crystal	space group	method	1D u_rms(Na) at 298 K [Å]	1D u_rms(Sm) at 298 K [Å]	1D u_rms(Ge) at 298 K [Å]	1D u_rms(S) at 298 K [Å]
hexagonal NaSm₃GeS₇	P6₃	r2SCAN meta-GGA	0.096	0.087	0.082	0.088